Computed values

When the (11-21) surface of Ca5P3 (space group P63/mcm) is calculated with r2SCAN+rVV10, the electron work function is 2.54 eV. When Ti3V2MoB12 (space group No. 191) is calculated with DFT-r2SCAN, the mass density is 5.25 g/cm³, the E_compound − E_competing phases is 27 meV atom⁻¹, the cohesive energy per atom is 6.60 eV/atom and the density of states at the Fermi energy is 0.31 per eV per atom.